Simulation summary

1. CH3OH* on O-precovered Ru(0001), 5.9 O nm⁻², A = 1.02 nm²: rev-vdW-DF2 net adsorbate charge (Bader partitioning of the electron density) 0.09 e, change in work function due to adsorption -0.84 eV, wavenumber of the stiffest harmonic adsorbate mode 3480 cm-1
2. HCOOH adsorbed on amorphous HfO2 with 6.7 F per nm², coverage 0.84 per nm², intact: r2SCAN+rVV10 (remark: one small patch, and a learned potential made the glass; the surface is metastable, as it has a lower form; at best metastable, as a reacted form is lower in r2SCAN+rVV10; a bond of the surface opens) Bader net charge on the adsorbed molecule or its fragments 0.05 e, adsorption-induced vacuum level shift -0.03 eV
3. NH2NH adsorbed on Ir(211) precovered with 1.8 CH2CHCH2 per nm², 1.09 nm² cell: rev-vdW-DF2 net adsorbate charge (Bader partitioning of the electron density) -0.15 e, change in work function due to adsorption -0.32 eV, wavenumber of the stiffest harmonic adsorbate mode 3358 cm-1
4. CH3OH adsorbed on the (211) surface of rhodium precovered with 1.7 hfac per nm², 1.78 nm² cell, hfac: hexafluoroacetylacetonate: rev-vdW-DF2 (remark: the layer has a lower arrangement that the search missed; the search may have missed a lower arrangement of the layer) net adsorbate charge (Bader partitioning of the electron density) 0.12 e, change in work function due to adsorption -0.31 eV, wavenumber of the stiffest harmonic adsorbate mode 3340 cm-1